Crystal & Space group & System & Theory & Formation enthalpy [eV] \\
\hline
GeSi$_{2}$N$_{4}$ & Imma, orthorhombic & neutral interstitial F (F$_{\mathrm{i}}$), 28-atom cell, chemical potentials of the pure elements & SevenNet-l3i5 (machine-learned potential) & 0.29 \\